Computed values

- intermetallic CrPdPt₂ in P4/mmm: MACE-MPA-0 (machine-learned potential) enthalpy of mixing ΔH_mix from the Pm3̄m end members CrPt₃ and CrPd₃ -15.42 meV atom⁻¹